First-principles data

* strontium manganese nitride Sr3MnN3 in P63/m, hexagonal, (0001) plane strained biaxially by -1%: GGA-PBEsol (remark: doubtful) near-EF spin polarization 53.55 %
* barium ruthenium lead sulfide Ba2RuPbS6 in P4/mmm, tetragonal, under an applied pressure of 1 GPa: mBEEF (remark: doubtful) near-EF spin polarization -54.02 %
* RhCo3Ni2Ga6 in I4/mmm, -1.5% biaxial strain in the (110) plane: GGA-PBEsol near-EF spin polarization -0.17 %, highest spin moment of any atom 0.303 μB, energy difference ΔE with respect to the unstrained lattice 1.574 meV per atom, mean biaxial stress (tension positive) -0.498 GPa
* Sc4WMn5 in P4/mmm, spins ferromagnetic: GGA-PBEsol (remark: doubtful) near-EF spin polarization -39.57 %
* chromium monocarbide (CrC) in I41/amd, tetragonal: TASK (remark: doubtful: the cell's symmetry or starting geometry may have kept it from a lower structure) near-EF spin polarization 39.82 %, highest spin moment of any atom 1.820 μB
* praseodymium zinc silicide Pr2ZnSi in P4/mmm, tetragonal: HSE06 hybrid DFT near-EF spin polarization 4.65 %, highest spin moment of any atom 2.113 μB
* Nb-Cu compound NbCu7 in Fm-3m, cubic, (001) plane strained biaxially by -1.6%: r2SCAN meta-GGA near-EF spin polarization 36.27 %
* sodium actinium iron selenide NaAc2FeSe6 in Fm-3m, cubic: HSE06 hybrid DFT (remark: doubtful) near-EF spin polarization 23.84 %
* erbium indium nitride Er6In2N in Fm-3m, cubic, using the La6In2N cell parameters: v2-sregTM near-EF spin polarization -79.52 %, highest spin moment of any atom 2.607 μB
* vanadium cobalt nickel silicide V2CoNiSi2 in P-4m2, tetragonal, (001) plane strained biaxially by +1%: WC (remark: doubtful) near-EF spin polarization 25.02 %
* Au5CoNi2 in I4/mmm: GGA-PBEsol near-EF spin polarization -70.41 %, highest spin moment of any atom 1.790 μB, magnetocrystalline anisotropy energy (positive for an easy axis) 0.027 meV per atom, K_MCA (> 0 for an easy axis) 0.293 MJ/m³, mL (most magnetic element) 0.128 μB
* titanium telluride TiTe5 in Cmmm, orthorhombic: AM05 near-EF spin polarization 24.55 %, highest spin moment of any atom 0.643 μB
* Pd-Co-In compound Pd3Co2In2 in C2/m, monoclinic: GGA-PBEsol near-EF spin polarization -51.35 %, highest spin moment of any atom 1.540 μB
* lanthanum manganese cobalt arsenide La2MnCo3As4 in P-4m2, tetragonal: r2SCAN meta-GGA near-EF spin polarization -29.40 %, highest spin moment of any atom 3.827 μB
* Na3K3Zn2NiO6 in P31m: r2SCAN meta-GGA near-EF spin polarization -13.68 %, highest spin moment of any atom 1.788 μB
* Ca-Mn-Al compound CaMnAl6 in P4/mmm, tetragonal: r2SCAN meta-GGA (remark: doubtful) near-EF spin polarization -15.30 %, mL (most magnetic element) 0.007 μB
* Mn-Cr-Al compound MnCr6Al6 in Immm, orthorhombic: SCAN (remark: doubtful) near-EF spin polarization 2.36 %
* barium scandium rhodium oxide BaScRhO6 in P-31c, trigonal: r2SCAN meta-GGA (remark: doubtful: the average over energy may be far from the value at the Fermi level itself, and can even change the other way) near-EF spin polarization 28.04 %
* Fe-In compound FeIn4 in Im-3m, cubic: optB86b-vdW near-EF spin polarization 48.45 %, c11 125.3 GPa, c12 33.41 GPa, c44 30.70 GPa, highest spin moment of any atom 1.788 μB
* yttrium vanadium oxide Y2V2O7 in Fd-3m, cubic, under an applied pressure of 6 GPa: optPBE-vdW near-EF spin polarization 98.01 %, highest spin moment of any atom 1.005 μB
* VHfSe2Te2 in P-3m1, trigonal: rMS-RPBEl near-EF spin polarization 60.51 %, highest spin moment of any atom 1.609 μB
* lanthanum manganese antimonide La3MnSb5 in P63/mcm, hexagonal, using the La3TiSb5 cell parameters: r2SCAN meta-GGA near-EF spin polarization 29.48 %, highest spin moment of any atom 3.791 μB
* Ti-Ni compound TiNi7 in P-6m2, hexagonal: r2SCAN meta-GGA near-EF spin polarization -71.66 %, highest spin moment of any atom 0.715 μB
* Co3Ni in P63/mmc: SCAN+rVV10 near-EF spin polarization -53.17 %, highest spin moment of any atom 1.858 μB